DFT results

GaAlB$_{2}$N$_{2}$As$_{2}$ (Pmm2) by MACE-MPA-0+D3(BJ) (machine-learned potential) (remark: doubtful: it relaxed to a cell whose proportions differ from the given one's by over 8%) → energy of mixing from AlBNAs and GaBNAs in the P-6m2 structure 7.331 meV/atom